NbBi<sub>4</sub> (P4/mcc) by r²SCAN+rVV10 => atomic volume 30 A^3/atom
monoclinic rubidium tantalate by DFT-r2SCAN => ion-clamped dielectric constant 3.47, wavenumber of the lowest optical phonon at the Γ point 44 cm^-1, ω<sub>max</sub>(Γ) with LO–TO splitting 881 cm^-1, mean infrared-active phonon frequency 129 cm^-1
SrGaSiH (P3m1) by DFT-HSE06 => formation energy from the elements -0.5 eV/atom
FeNiP<sub>2</sub> (P2<sub>1</sub>/m), wavelength: 633, thickness: 10 by DFT-PBEsol => smallest principal plasma frequency ħω_p 2.77 eV, principal plasma energy ratio ħω_p,mid/ħω_p,max 0.84, reflectance (633 nm) 47 %, localised surface plasmon Q factor (−ε<sub>1</sub>/ε<sub>2</sub>) for 633 nm light 0.00, CIELAB lightness 73, a* 0.00